Relaxed structures from a DFT study of the reaction N-H* + N-Al(NH2)2* → (N)2Al(NH2)* + NH3 (condensation; following N-H* + AlMe3 → N-AlMe2* + CH4 and then N-AlMe2* + NH3 → N-AlMe(NH2)* + CH4 and then N-AlMe(NH2)* + NH3 → N-Al(NH2)2* + CH4; the grafted Al is bonded to one N and one NH2 of the surface) on AlN(10-10), with one NH2 on each top Al and one H on each top N

They can include metastable forms, forms that only their symmetry keeps from distorting, and reference structures, such as a clean host or a free molecule. Many lattices were held, and may come from another functional. Learned potentials proposed many of the starting structures, and made any amorphous part.

A slab (49 Al, 36 H and 61 N atoms), relaxed in r2SCAN+rVV10 with the first 72 atoms held:
146
Lattice="10.556 0 0 -4.6852 8.7729 0 0 0 27.5" pbc="T T F"
H 1.182 0.505 6
H 3.919 1.971 6
H 6.657 3.428 6
H -1.161 4.895 6
H 1.577 6.352 6
H 4.315 7.818 6
H 2.739 0.37 6.476
H 5.476 1.83 6.475
H 8.215 3.294 6.476
H 0.396 4.754 6.476
H 3.135 6.218 6.476
H 5.872 7.679 6.476
N 1.778 0.233 6.77
N 4.515 1.695 6.77
N 7.253 3.156 6.771
N -0.566 4.62 6.77
N 2.173 6.081 6.771
N 4.91 7.544 6.77
H 8.093 1.277 7.665
H 0.274 2.738 7.665
H 3.012 4.201 7.665
H 5.75 5.662 7.665
H -2.068 7.125 7.665
H 0.67 8.586 7.665
Al 1.391 0.721 8.49
Al 4.128 2.183 8.49
Al 6.866 3.645 8.49
Al -0.952 5.107 8.49
Al 1.786 6.569 8.49
Al 4.524 8.031 8.49
N 8.298 0.921 8.607
N 0.48 2.384 8.607
N 3.218 3.846 8.607
N 5.956 5.308 8.607
N -1.863 6.77 8.607
N 0.875 8.232 8.607
N 3.023 0.95 9.423
N 5.761 2.412 9.423
N -2.057 3.875 9.423
N 0.681 5.337 9.423
N 3.418 6.799 9.423
N -4.4 8.261 9.423
Al 6.633 0.752 9.457
Al 9.371 2.214 9.457
Al 1.553 3.676 9.457
Al 4.29 5.138 9.457
Al 7.028 6.6 9.457
Al -0.79 8.062 9.457
Al 0.003 0.001 11.213
N 6.924 0.212 11.232
Al 2.741 1.463 11.213
N -0.894 1.674 11.232
Al 5.479 2.925 11.213
N 1.843 3.136 11.232
Al -2.339 4.387 11.213
N 4.581 4.598 11.232
Al 0.398 5.849 11.213
N -3.237 6.06 11.232
Al 3.136 7.311 11.213
N -0.499 7.522 11.232
Al 5.278 0.001 12.131
N 1.648 0.213 12.116
Al 8.016 1.463 12.131
N 4.386 1.676 12.116
Al 0.198 2.925 12.131
N 7.124 3.138 12.116
Al 2.936 4.387 12.131
N -0.694 4.6 12.116
Al 5.673 5.849 12.131
N 2.043 6.062 12.116
Al -2.145 7.311 12.131
N 4.781 7.524 12.116
Al 1.375 0.742 13.898
N 8.295 0.939 13.914
Al 4.107 2.199 13.904
N 0.472 2.413 13.932
Al 6.854 3.658 13.906
N 3.205 3.864 13.921
Al -0.958 5.117 13.926
N 5.951 5.323 13.916
Al 1.76 6.58 13.903
N -1.867 6.783 13.912
Al 4.508 8.04 13.896
N 0.86 8.252 13.907
Al 6.638 0.735 14.788
N 3.017 0.951 14.806
Al 9.377 2.183 14.835
N 5.757 2.414 14.801
Al 1.562 3.671 14.839
N -2.056 3.86 14.819
Al 4.305 5.105 14.82
Al 7.046 6.566 14.81
N 3.416 6.778 14.769
Al -0.784 8.033 14.807
N -4.392 8.252 14.776
N 0.685 5.351 14.853
Al 0 0.022 16.54
N 6.878 0.182 16.545
Al 3.135 7.313 16.528
Al 2.717 1.526 16.571
N 9.629 1.65 16.633
Al 5.478 2.951 16.584
N 1.82 3.179 16.642
Al -2.335 4.375 16.604
N 4.565 4.591 16.615
N 7.326 6.025 16.594
N -0.528 7.511 16.593
Al 0.462 5.905 16.67
N 4.838 7.477 17.331
Al 5.227 0.005 17.438
N 1.664 0.21 17.398
N 4.388 1.673 17.413
N 7.158 3.057 17.474
N -0.663 4.597 17.465
Al 5.686 5.814 17.519
Al -2.172 7.288 17.501
Al 7.981 1.319 17.587
Al 0.176 2.89 17.553
Al 2.919 4.445 17.603
N 2.105 6.194 17.624
H 1.448 0.563 18.341
H 4.211 2.073 18.348
H 4.602 7.887 18.256
H 6.947 3.469 18.397
H -0.841 4.898 18.428
N 7.959 0.233 19.088
N 5.908 5.213 19.235
N 0.578 8.157 19.232
N 0.298 2.256 19.27
N 3.166 3.699 19.262
N -2 6.825 19.277
Al 2.308 7.372 19.252
H -0.227 7.533 19.415
H 2.515 2.968 19.534
H 5.194 4.559 19.549
H -2.488 5.975 19.55
H -0.384 1.563 19.564
H 5.259 0.123 19.929
H 8.218 0.57 20.012
H 3.214 4.374 20.024
H 6.027 5.884 19.985
H -2.247 7.518 19.977
H 0.48 2.859 20.062
N 2.786 6.474 20.748
H 2.142 5.894 21.269
H 3.443 6.877 21.401

A slab (49 Al, 36 H and 61 N atoms), relaxed in r2SCAN+rVV10 with the first 72 atoms held:
146
Lattice="10.556 0 0 -4.6852 8.7729 0 0 0 27.5" pbc="T T F"
H 1.182 0.505 6
H 3.919 1.971 6
H 6.657 3.428 6
H -1.161 4.895 6
H 1.577 6.352 6
H 4.315 7.818 6
H 2.739 0.37 6.476
H 5.476 1.83 6.475
H 8.215 3.294 6.476
H 0.396 4.754 6.476
H 3.135 6.218 6.476
H 5.872 7.679 6.476
N 1.778 0.233 6.77
N 4.515 1.695 6.77
N 7.253 3.156 6.771
N -0.566 4.62 6.77
N 2.173 6.081 6.771
N 4.91 7.544 6.77
H 8.093 1.277 7.665
H 0.274 2.738 7.665
H 3.012 4.201 7.665
H 5.75 5.662 7.665
H -2.068 7.125 7.665
H 0.67 8.586 7.665
Al 1.391 0.721 8.49
Al 4.128 2.183 8.49
Al 6.866 3.645 8.49
Al -0.952 5.107 8.49
Al 1.786 6.569 8.49
Al 4.524 8.031 8.49
N 8.298 0.921 8.607
N 0.48 2.384 8.607
N 3.218 3.846 8.607
N 5.956 5.308 8.607
N -1.863 6.77 8.607
N 0.875 8.232 8.607
N 3.023 0.95 9.423
N 5.761 2.412 9.423
N -2.057 3.875 9.423
N 0.681 5.337 9.423
N 3.418 6.799 9.423
N -4.4 8.261 9.423
Al 6.633 0.752 9.457
Al 9.371 2.214 9.457
Al 1.553 3.676 9.457
Al 4.29 5.138 9.457
Al 7.028 6.6 9.457
Al -0.79 8.062 9.457
Al 0.003 0.001 11.213
N 6.924 0.212 11.232
Al 2.741 1.463 11.213
N -0.894 1.674 11.232
Al 5.479 2.925 11.213
N 1.843 3.136 11.232
Al -2.339 4.387 11.213
N 4.581 4.598 11.232
Al 0.398 5.849 11.213
N -3.237 6.06 11.232
Al 3.136 7.311 11.213
N -0.499 7.522 11.232
Al 5.278 0.001 12.131
N 1.648 0.213 12.116
Al 8.016 1.463 12.131
N 4.386 1.676 12.116
Al 0.198 2.925 12.131
N 7.124 3.138 12.116
Al 2.936 4.387 12.131
N -0.694 4.6 12.116
Al 5.673 5.849 12.131
N 2.043 6.062 12.116
Al -2.145 7.311 12.131
N 4.781 7.524 12.116
Al 1.375 0.742 13.898
N 8.295 0.94 13.914
Al 4.107 2.2 13.904
N 0.472 2.414 13.932
Al 6.854 3.659 13.906
N 3.204 3.864 13.921
Al -0.958 5.117 13.927
N 5.951 5.323 13.916
Al 1.76 6.58 13.903
N -1.867 6.783 13.912
Al 4.509 8.04 13.896
N 0.86 8.252 13.907
Al 6.638 0.736 14.788
N 3.017 0.951 14.806
Al 9.377 2.183 14.835
N 5.756 2.415 14.801
Al 1.562 3.672 14.839
N -2.056 3.861 14.819
Al 4.304 5.106 14.82
Al 7.046 6.567 14.811
N 3.416 6.779 14.769
Al -0.784 8.034 14.807
N -4.392 8.253 14.776
N 0.685 5.351 14.853
Al 0.001 0.023 16.54
N 6.877 0.183 16.545
Al 3.135 7.314 16.528
Al 2.716 1.527 16.571
N 9.629 1.651 16.634
Al 5.478 2.953 16.584
N 1.82 3.179 16.642
Al -2.335 4.375 16.605
N 4.564 4.592 16.615
N 7.325 6.025 16.595
N -0.528 7.512 16.594
Al 0.462 5.906 16.671
N 4.838 7.479 17.33
Al 5.227 0.007 17.438
N 1.665 0.209 17.399
N 4.387 1.675 17.414
N 7.157 3.057 17.476
N -0.663 4.598 17.465
Al 5.684 5.816 17.519
Al -2.171 7.288 17.502
Al 7.981 1.319 17.587
Al 0.177 2.891 17.554
Al 2.917 4.446 17.603
N 2.104 6.197 17.623
H 1.447 0.564 18.341
H 4.601 7.889 18.254
H 4.214 2.072 18.351
H 6.942 3.471 18.397
H -0.84 4.897 18.429
N 7.959 0.232 19.086
N 5.897 5.213 19.235
N 0.576 8.161 19.23
N 0.298 2.253 19.269
N 3.161 3.708 19.266
N -1.997 6.824 19.279
Al 2.304 7.375 19.255
H -0.23 7.539 19.415
H 2.526 2.961 19.529
H -0.388 1.565 19.565
H 5.177 4.567 19.552
H -2.476 5.969 19.55
H 5.261 0.126 19.929
H 8.216 0.568 20.012
H 3.167 4.39 20.023
H 6.049 5.87 19.99
H -2.256 7.515 19.977
H 0.491 2.853 20.061
N 2.735 6.475 20.762
H 2.051 5.957 21.296
H 3.453 6.799 21.393

A slab (49 Al, 36 H and 61 N atoms), relaxed in r2SCAN+rVV10 with the first 72 atoms held:
146
Lattice="10.556 0 0 -4.6852 8.7729 0 0 0 27.5" pbc="T T F"
H 1.182 0.505 6
H 3.92 1.971 6
H 6.657 3.428 6
H -1.161 4.895 6
H 1.577 6.352 6
H 4.315 7.818 6
H 2.739 0.37 6.476
H 5.476 1.83 6.475
H 8.215 3.294 6.476
H 0.396 4.754 6.476
H 3.135 6.218 6.476
H 5.872 7.679 6.476
N 1.778 0.233 6.77
N 4.515 1.695 6.77
N 7.253 3.156 6.77
N -0.566 4.62 6.77
N 2.173 6.081 6.771
N 4.91 7.544 6.77
H 8.093 1.277 7.665
H 0.274 2.738 7.665
H 3.012 4.201 7.665
H 5.75 5.662 7.665
H -2.068 7.125 7.665
H 0.67 8.586 7.665
Al 1.391 0.721 8.49
Al 4.128 2.183 8.49
Al 6.866 3.645 8.49
Al -0.952 5.107 8.49
Al 1.786 6.569 8.49
Al 4.524 8.031 8.49
N 8.298 0.921 8.608
N 0.48 2.384 8.607
N 3.218 3.846 8.607
N 5.956 5.308 8.607
N -1.863 6.77 8.607
N 0.875 8.232 8.607
N 3.023 0.95 9.423
N 5.761 2.412 9.423
N -2.057 3.875 9.423
N 0.681 5.337 9.423
N 3.418 6.799 9.423
N -4.4 8.261 9.423
Al 6.633 0.752 9.457
Al 9.371 2.214 9.457
Al 1.553 3.676 9.457
Al 4.29 5.138 9.457
Al 7.028 6.6 9.457
Al -0.79 8.062 9.457
Al 0.003 0.001 11.213
N 6.924 0.212 11.232
Al 2.741 1.463 11.213
N -0.894 1.674 11.232
Al 5.479 2.925 11.213
N 1.844 3.136 11.232
Al -2.339 4.387 11.213
N 4.581 4.598 11.232
Al 0.398 5.849 11.213
N -3.237 6.06 11.232
Al 3.136 7.311 11.213
N -0.499 7.522 11.232
Al 5.278 0.001 12.131
N 1.648 0.214 12.116
Al 8.016 1.463 12.131
N 4.386 1.676 12.116
Al 0.198 2.925 12.131
N 7.124 3.138 12.116
Al 2.936 4.387 12.131
N -0.694 4.6 12.116
Al 5.673 5.849 12.131
N 2.043 6.062 12.116
Al -2.145 7.311 12.131
N 4.781 7.524 12.116
Al 1.374 0.734 13.91
N 8.292 0.948 13.918
Al 4.105 2.196 13.903
N 0.476 2.403 13.92
Al 6.844 3.655 13.909
N 3.21 3.866 13.918
Al -0.972 5.121 13.9
N 5.947 5.325 13.925
Al 1.77 6.577 13.903
N -1.871 6.794 13.919
Al 4.509 8.05 13.895
N 0.871 8.251 13.921
Al 6.644 0.736 14.814
N 3.025 0.946 14.814
Al -1.17 2.194 14.822
N 5.744 2.404 14.809
Al 1.566 3.653 14.821
N -2.058 3.871 14.797
Al 4.297 5.11 14.829
N 0.67 5.327 14.795
Al 7.036 6.583 14.816
N 3.43 6.796 14.772
Al -0.776 8.04 14.82
N -4.408 8.259 14.806
Al 3.135 7.344 16.532
Al -0.015 0.03 16.584
N 6.932 0.226 16.6
Al 2.742 1.475 16.596
N 9.647 1.679 16.615
Al 5.454 2.933 16.589
N 1.847 3.123 16.609
Al -2.344 4.421 16.564
N 4.544 4.571 16.632
Al 0.418 5.89 16.572
N 7.31 6.062 16.606
N -0.52 7.521 16.612
N 1.655 0.2 17.423
N 7.126 3.156 17.385
N -0.668 4.59 17.424
N 2.056 6.14 17.369
N 4.797 7.5 17.421
Al 7.99 1.49 17.529
N 4.426 1.601 17.495
Al 2.856 4.433 17.529
Al 5.671 5.805 17.53
Al -2.168 7.304 17.524
Al 0.652 8.672 17.542
Al 0.217 2.891 17.551
H 1.424 0.618 18.344
H 6.909 3.532 18.323
H 4.253 1.942 18.446
H -0.796 4.875 18.398
H 4.6 7.739 18.403
N 0.46 2.24 19.237
N 5.907 5.168 19.236
N 7.911 1.198 19.314
N 2.576 4.551 19.326
Al 2.184 6.352 19.267
N -1.956 6.945 19.321
N 0.848 7.836 19.277
H -0.113 7.523 19.525
H -0.337 1.828 19.709
H 5.043 4.829 19.652
H -2.094 6.015 19.698
H 8.261 0.364 19.773
H 0.976 2.835 19.874
H 6.367 5.753 19.922
H 7.953 1.984 19.95
H -2.417 7.584 19.961
H 1.147 8.519 19.973
H 2.875 4.023 20.134
N 3.4 7.174 20.368
H 4.135 6.592 20.746
H 3.118 7.826 21.09

A slab (49 Al, 36 H and 61 N atoms), relaxed in r2SCAN+rVV10 with the first 72 atoms held:
146
Lattice="10.556 0 0 -4.6852 8.7729 0 0 0 27.5" pbc="T T F"
H 1.182 0.505 6
H 3.92 1.971 6
H 6.657 3.428 6
H -1.161 4.895 6
H 1.577 6.352 6
H 4.315 7.818 6
H 2.739 0.37 6.476
H 5.476 1.83 6.475
H 8.215 3.294 6.476
H 0.396 4.754 6.476
H 3.135 6.218 6.476
H 5.872 7.679 6.476
N 1.778 0.233 6.77
N 4.515 1.695 6.77
N 7.253 3.156 6.77
N -0.566 4.62 6.77
N 2.173 6.081 6.771
N 4.91 7.544 6.77
H 8.093 1.277 7.665
H 0.274 2.738 7.665
H 3.012 4.201 7.665
H 5.75 5.662 7.665
H -2.068 7.125 7.665
H 0.67 8.586 7.665
Al 1.391 0.721 8.49
Al 4.128 2.183 8.49
Al 6.866 3.645 8.49
Al -0.952 5.107 8.49
Al 1.786 6.569 8.49
Al 4.524 8.031 8.49
N 8.298 0.921 8.608
N 0.48 2.384 8.607
N 3.218 3.846 8.607
N 5.956 5.308 8.607
N -1.863 6.77 8.607
N 0.875 8.232 8.607
N 3.023 0.95 9.423
N 5.761 2.412 9.423
N -2.057 3.875 9.423
N 0.681 5.337 9.423
N 3.418 6.799 9.423
N -4.4 8.261 9.423
Al 6.633 0.752 9.457
Al 9.371 2.214 9.457
Al 1.553 3.676 9.457
Al 4.29 5.138 9.457
Al 7.028 6.6 9.457
Al -0.79 8.062 9.457
Al 0.003 0.001 11.213
N 6.924 0.212 11.232
Al 2.741 1.463 11.213
N -0.894 1.674 11.232
Al 5.479 2.925 11.213
N 1.844 3.136 11.232
Al -2.339 4.387 11.213
N 4.581 4.598 11.232
Al 0.398 5.849 11.213
N -3.237 6.06 11.232
Al 3.136 7.311 11.213
N -0.499 7.522 11.232
Al 5.278 0.001 12.131
N 1.648 0.214 12.116
Al 8.016 1.463 12.131
N 4.386 1.676 12.116
Al 0.198 2.925 12.131
N 7.124 3.138 12.116
Al 2.936 4.387 12.131
N -0.694 4.6 12.116
Al 5.673 5.849 12.131
N 2.043 6.062 12.116
Al -2.145 7.311 12.131
N 4.781 7.524 12.116
Al 1.369 0.726 13.907
N 8.29 0.938 13.919
Al 4.114 2.182 13.912
N 0.464 2.398 13.913
Al 6.855 3.653 13.904
N 3.213 3.867 13.919
Al -0.967 5.126 13.908
N 5.963 5.332 13.912
Al 1.765 6.585 13.911
N -1.863 6.794 13.92
Al 4.498 8.042 13.91
N 0.87 8.254 13.923
Al 6.645 0.732 14.828
N 3.004 0.941 14.791
Al 9.377 2.188 14.82
N 5.768 2.412 14.785
Al 1.549 3.647 14.782
N -2.052 3.872 14.798
Al 4.322 5.124 14.781
N 0.681 5.334 14.822
Al -3.508 6.585 14.816
N 3.41 6.786 14.823
Al -0.779 8.049 14.828
N 6.143 8.249 14.805
Al -0.011 0.02 16.583
N 6.924 0.193 16.623
Al 2.786 1.486 16.605
N 9.645 1.663 16.607
Al 5.441 2.89 16.593
N 1.821 3.13 16.581
Al -2.346 4.412 16.569
N 4.597 4.6 16.581
Al 0.406 5.88 16.616
N -3.234 6.063 16.605
Al 3.117 7.317 16.618
N -0.501 7.518 16.624
Al 2.911 4.421 17.236
N 1.655 0.211 17.404
N 4.379 1.697 17.419
N 7.139 3.128 17.38
N -0.68 4.576 17.43
N 4.809 7.487 17.442
Al 5.227 0.092 17.494
Al 7.998 1.455 17.543
Al 0.193 2.879 17.53
Al 5.699 5.808 17.527
Al -2.157 7.317 17.527
N 2.069 6.021 17.557
H 1.499 0.621 18.339
H 6.942 3.468 18.328
H -0.762 4.834 18.419
H 4.611 7.743 18.419
N 0.548 2.331 19.229
N 5.836 5.136 19.224
N 0.836 8.192 19.249
N 8.03 1.127 19.33
N -2.013 6.944 19.321
Al 1.801 6.547 19.391
H 5.34 4.32 19.562
H 6.032 0.161 19.739
H -0.154 1.736 19.658
H -2.258 6.023 19.664
H -0.075 8.044 19.691
H 8.244 0.23 19.761
H 0.753 3.084 19.881
H 8.247 1.871 19.98
H 6.224 5.631 20.014
H 4.21 6.285 19.977
H -2.427 7.611 19.964
N 3.42 6.898 20.161
N 0.77 5.367 20.326
H -0.193 5.62 20.514
H 1.158 4.973 21.174
H 3.404 7.07 21.162
